First-principles data

When trigonal Ga₂NP (P3̄m1, no. 164) (at 3 GPa) is calculated with rev-vdW-DF2, the D(E) averaged from about 0.2 eV below to about 0.2 eV above EF is 0.253 states/eV per atom.
When trigonal Ga₅InN₆ (P31m, no. 157) (+2% biaxial strain in the (10-10) plane) is calculated with GFN1-xTB (tight binding), the V/N is 13.9 Å^3/atom.